First-principles data

CeMgTeO6 (P-31c) | r2SCAN shifted to the HSE06 gap | absorption threshold for vertical transitions at α = 1 μm⁻¹: 3.41 eV | calculated energy difference ΔE (absorption onset minus band gap): 0.09 eV | absorption threshold for vertical transitions at α = 10 μm⁻¹: 3.80 eV | α at 589 nm (direct transitions only): 0.00 per μm | ideal solar cell efficiency for a 0.5 μm thick absorber with direct absorption only: 1.5 %
Ba2YTaO6 (C2/m) | r2SCAN shifted to the HSE06 gap | absorption threshold for vertical transitions at α = 1 μm⁻¹: 5.30 eV | calculated energy difference ΔE (absorption onset minus band gap): 0.23 eV | absorption threshold for vertical transitions at α = 10 μm⁻¹: 5.57 eV | α at 589 nm (direct transitions only): 0.00 per μm | ideal solar cell efficiency for a 0.5 μm thick absorber with direct absorption only: 0.0 %
NaYNiWO6 (P21) | r2SCAN+U shifted to the HSE06 gap | absorption threshold for vertical transitions at α = 1 μm⁻¹: 4.45 eV | calculated energy difference ΔE (absorption onset minus band gap): 0.07 eV | absorption threshold for vertical transitions at α = 10 μm⁻¹: 4.71 eV | α at 589 nm (direct transitions only): 0.00 per μm | ideal solar cell efficiency for a 0.5 μm thick absorber with direct absorption only: 0.0 %
rhombohedral Al2Ca3O18Se6 (R-3c, rhombohedral) | r2SCAN shifted to the HSE06 gap | absorption threshold for vertical transitions at α = 1 μm⁻¹: 5.58 eV | calculated energy difference ΔE (absorption onset minus band gap): 0.25 eV | absorption threshold for vertical transitions at α = 10 μm⁻¹: 5.92 eV | α at 589 nm (direct transitions only): 0.00 per μm | ideal solar cell efficiency for a 0.5 μm thick absorber with direct absorption only: 0.0 %
PbCl2-type F2Sr | r2SCAN shifted to the HSE06 gap | absorption threshold for vertical transitions at α = 1 μm⁻¹: 9.46 eV | calculated energy difference ΔE (absorption onset minus band gap): 0.04 eV | absorption threshold for vertical transitions at α = 10 μm⁻¹: 10.12 eV | α at 589 nm (direct transitions only): 0.00 per μm | ideal solar cell efficiency for a 0.5 μm thick absorber with direct absorption only: 0.0 %
Rb4SnSiS6 (Cm) | r2SCAN+rVV10 shifted to the HSE06 gap | absorption threshold for vertical transitions at α = 1 μm⁻¹: 3.73 eV | calculated energy difference ΔE (absorption onset minus band gap): 0.27 eV | absorption threshold for vertical transitions at α = 10 μm⁻¹: 4.45 eV | α at 589 nm (direct transitions only): 0.00 per μm | ideal solar cell efficiency for a 0.5 μm thick absorber with direct absorption only: 0.5 %
YAgO2 (P63/mmc) | r2SCAN shifted to the HSE06 gap | absorption threshold for vertical transitions at α = 1 μm⁻¹: 4.70 eV | calculated energy difference ΔE (absorption onset minus band gap): 0.85 eV | absorption threshold for vertical transitions at α = 10 μm⁻¹: 4.76 eV | α at 589 nm (direct transitions only): 0.00 per μm | ideal solar cell efficiency for a 0.5 μm thick absorber with direct absorption only: 0.0 %
monoclinic NaCu2(SO4)2(OH)·H2O (Cm, monoclinic) | r2SCAN shifted to the HSE06 gap | absorption threshold for vertical transitions at α = 1 μm⁻¹: 4.27 eV | calculated energy difference ΔE (absorption onset minus band gap): 0.06 eV | absorption threshold for vertical transitions at α = 10 μm⁻¹: 4.68 eV | α at 589 nm (direct transitions only): 0.00 per μm | ideal solar cell efficiency for a 0.5 μm thick absorber with direct absorption only: 0.0 %
Li3VCl6 (C2) | r2SCAN+U shifted to the HSE06 gap | absorption threshold for vertical transitions at α = 1 μm⁻¹: 3.08 eV | calculated energy difference ΔE (absorption onset minus band gap): 0.16 eV | absorption threshold for vertical transitions at α = 10 μm⁻¹: 5.60 eV | α at 589 nm (direct transitions only): 0.00 per μm | ideal solar cell efficiency for a 0.5 μm thick absorber with direct absorption only: 1.7 %
Rb3La3HfS8 (R-3m) | r2SCAN+rVV10 shifted to the HSE06 gap | absorption threshold for vertical transitions at α = 1 μm⁻¹: 3.28 eV | calculated energy difference ΔE (absorption onset minus band gap): 0.26 eV | absorption threshold for vertical transitions at α = 10 μm⁻¹: 3.66 eV | α at 589 nm (direct transitions only): 0.00 per μm | ideal solar cell efficiency for a 0.5 μm thick absorber with direct absorption only: 2.7 %
monoclinic CaGeS4Sr (P21/m, monoclinic) | r2SCAN shifted to the HSE06 gap | absorption threshold for vertical transitions at α = 1 μm⁻¹: 3.66 eV | calculated energy difference ΔE (absorption onset minus band gap): 0.27 eV | absorption threshold for vertical transitions at α = 10 μm⁻¹: 4.54 eV | α at 589 nm (direct transitions only): 0.00 per μm | ideal solar cell efficiency for a 0.5 μm thick absorber with direct absorption only: 0.6 %
monoclinic F8K2Ti (C2/m, monoclinic) | r2SCAN shifted to the HSE06 gap | absorption threshold for vertical transitions at α = 1 μm⁻¹: 5.91 eV | calculated energy difference ΔE (absorption onset minus band gap): 0.09 eV | absorption threshold for vertical transitions at α = 10 μm⁻¹: 5.94 eV | α at 589 nm (direct transitions only): 0.00 per μm | ideal solar cell efficiency for a 0.5 μm thick absorber with direct absorption only: 0.0 %
orthorhombic FeNa2O4 (Cmcm, orthorhombic) | r2SCAN+U shifted to the HSE06 gap | absorption threshold for vertical transitions at α = 1 μm⁻¹: 3.38 eV | calculated energy difference ΔE (absorption onset minus band gap): 0.22 eV | absorption threshold for vertical transitions at α = 10 μm⁻¹: 3.43 eV | α at 589 nm (direct transitions only): 0.00 per μm | ideal solar cell efficiency for a 0.5 μm thick absorber with direct absorption only: 1.7 %
monoclinic C14H15ClN2 (P21, monoclinic) | r2SCAN+rVV10 shifted to the HSE06 gap | absorption threshold for vertical transitions at α = 1 μm⁻¹: 4.37 eV | calculated energy difference ΔE (absorption onset minus band gap): 0.06 eV | absorption threshold for vertical transitions at α = 10 μm⁻¹: 4.41 eV | α at 589 nm (direct transitions only): 0.00 per μm | ideal solar cell efficiency for a 0.5 μm thick absorber with direct absorption only: 0.0 %
rhombohedral Cl6LiPb2Tl (R3, rhombohedral) | r2SCAN shifted to the HSE06 gap with spin–orbit coupling | absorption threshold for vertical transitions at α = 1 μm⁻¹: 3.22 eV | calculated energy difference ΔE (absorption onset minus band gap): 0.04 eV | absorption threshold for vertical transitions at α = 10 μm⁻¹: 3.74 eV | α at 589 nm (direct transitions only): 0.00 per μm | ideal solar cell efficiency for a 0.5 μm thick absorber with direct absorption only: 2.5 %
trigonal BiCl6KPb (P-31c, trigonal) | r2SCAN+rVV10 shifted to the HSE06 gap | absorption threshold for vertical transitions at α = 1 μm⁻¹: 4.62 eV | calculated energy difference ΔE (absorption onset minus band gap): 0.36 eV | absorption threshold for vertical transitions at α = 10 μm⁻¹: 4.90 eV | α at 589 nm (direct transitions only): 0.00 per μm | ideal solar cell efficiency for a 0.5 μm thick absorber with direct absorption only: 0.0 %